DFT results

Within r2SCAN, a neutral O vacancy in Ag2BiO3 (Pnn2) is found to have a total magnetic moment change ΔM upon vacancy formation of 0.00 Bohr magnetons.

Within r2SCAN, V3C (P6322) is found to have a net magnetic moment μ of 0.00 μB per atom.

MgAg₇Zn₄ (P-1, no. 2) was studied in RPBE (remark: +0.10 eV on another face), where its ΔE_O (RPBE) equals 0.64 eV.

The (0001) surface of β-WSi₂ was studied in r²SCAN+rVV10, where its specific surface energy equals 2.33 J m⁻².

BaSb2O4 (C2/m) was studied in DD-r²SCANH with spin-orbit coupling, where its calculated band-gap energy equals 5.17 eV.

Ti₂MoGe₆ (C222, no. 21) was studied in r2SCAN, where its enthalpy of formation equals -0.30 eV per atom.

perovskite YRuO₃ was studied in r2SCAN, where its rigidity modulus equals 78 GPa and its E equals 208 GPa.

Ti6C5 (C2/m) was studied in r2SCAN, where its net magnetic moment μ equals 0.00 μB per atom.

ZrMnRh₂ (P4/mmm, no. 123) was studied in r2SCAN, where its rigidity modulus equals 75 GPa and its E equals 198 GPa.

Within r²SCAN+rVV10, a neutral missing tellurium atom in Hg₃BeTe₄ (P-43m, no. 215) is found to have a total magnetic moment change ΔM upon vacancy formation of 0.00 Bohr magnetons.

Within r2SCAN, Pt₇MoN₁₆ (R-3, no. 148) is found to have a rigidity modulus of 169 GPa and an E of 426 GPa.

Within DD-r²SCANH with spin-orbit coupling, ZrO2 (Pca21) is found to have a calculated band-gap energy of 6.15 eV. In experiments on ZrO2 (phase not stated), the band gap is 5.8 eV (gate oxide).

Within r2SCAN, Ho₂RhGe₂ (C2/m, no. 12) is found to have a density of 9.51 g/cm3, a formation energy ΔEcp relative to the most competing phases of -5 meV/atom and a DOS at the Fermi level of 0.39 per eV per atom.

Within r2SCAN, CaZr₂Ir₂ (I4/mmm, no. 139) is found to have a density of 10.12 g/cm3, a formation energy ΔEcp relative to the most competing phases of 164 meV/atom, an energy of cohesion of 6.16 eV per atom and a DOS at the Fermi level of 0.64 per eV per atom.

Ti₁₆AlSi₃₁ (C2, no. 5) was studied in r2SCAN, where its enthalpy of formation equals -0.52 eV per atom.

Within r²SCAN+rVV10, RhPS (P2₁3, no. 198) is found to have a rigidity modulus of 118 GPa and an E of 290 GPa.